First-principles data

| compound | symmetry | case | functional | remark | directionally averaged hole effective mass (harmonic mean) [mₑ] |
|---|---|---|---|---|---|
| SiGe | Imm2 | +1% biaxial strain in the (010) plane, other dimensions held | GFN1-xTB (tight binding) | doubtful: the gap is so narrow that the bands may be inverted | 0.179 |
| ordered Hf0.5Zr0.5S2 | Pmmn | - | GGA-PBE | - | 0.392 |
| ordered Ge0.2Si0.8 | C2/m | - | GFN1-xTB (tight binding) | - | 0.262 |
| PbFCl-type CaFCl | - | +1.2% biaxial strain in the (100) plane | AM05 | doubtful | 1.545 |
| Pb2HfZrO6 | P4/mmm | - | AM05 | doubtful | 1.575 |
| TlGaTeSe | Ama2 | - | GGA-PBEsol | doubtful: the gap is so narrow that the bands may be inverted | 0.408 |
| AsNbO4 | Cmmm | on the lattice of SbNbO4 | DFT-LDA | - | 1.741 |
| Hf2N2O | C2/c | -3% biaxial strain in the (001) plane, other dimensions held | GGA-PBEsol | doubtful | 0.647 |